{"compound": "gaseous Fe(CO)4(PF3)", "system": "name: tetracarbonyl(trifluorophosphine)iron", "method": "PBE0-D3(BJ)//ωB97X-D3(BJ)", "remark": "not checked against measurements; the double hybrid and the other functionals disagree", "IP_vert [eV]": 8.52, "IE_ad [eV]": 7.68}